Simulation summary

PBEsol run on NiAu4Cu3 (space group Pmmm), neutral Cu_Ni center, 32-atom simulation cell, with respect to the elemental phases finished: formation enthalpy = -0.3 eV
LDA run on CaMn2Bi2 (space group P-3m1), neutral V_Bi center, periodic cell with 30 atoms (remark: doubtful: the moment doesn't fit the electron count, so bands are partly filled on this k-mesh) finished: total magnetic moment per cell = 0.739 Bohr magnetons, maximum site-projected spin moment = 4.596 Bohr magnetons
r²SCAN+SOC run on La2Ni4AlP3 (space group P-4m2), neutral V_La center, periodic cell with 30 atoms finished: DOS near EF (about ±0.4 eV) = 0.580 states/eV per atom
MACE-MPA-0 (machine-learned potential) run on BaPt2Zn4 (space group P4_2/mnm) finished: E_form = -0.5 eV/atom